Calculated properties

an O vacancy with added H near the interface of amorphous HfO2 on amorphous Al2O3, 0.9 Å into the amorphous HfO2 from interface 1 by HSE06 hybrid DFT (remark: one site in one model; the passivant doesn't stay bonded at the defect; includes a wider rearrangement of the stack; this method missed its lab check) => (+3/+1) charge transition level above the a-HfO2 VBM 3.18 eV